compound, system, theory, remark, quadrupole coupling C_Q of ¹⁷O [MHz]
a-InGaZnO₄ at a low density of 5.53 g/cm³, "O atom (bonded to 1 In and 3 Zn; 2.79 Å from the defect) at an O vacancy holding one H (charge +1; as H on metal; the missing O was bonded to 3 Ga and 1 Zn; nearest metals Ga at 2.1 Å, Zn at 2.2 Å, Ga at 2.4 Å, Ga at 2.5 Å and Ga at 3.1 Å)", HSE06 on r2SCAN geometries, such values missed their lab check; a learned potential made the glass; the structure isn't a minimum in HSE06, -2.23